Formula & System & Theory & Be–As separation averaged over 4 neighbours of the defect's beryllium atom (64-site supercell, single-k-point sampling) [angstrom] \\
\hline
gallium arsenide (GaAs) & As–Be complex (As$_\text{Ga}$–Be$_\text{Ga}$), charge state +1, Cs symmetry & RPBE at r²SCAN's lattice & 2.267 \\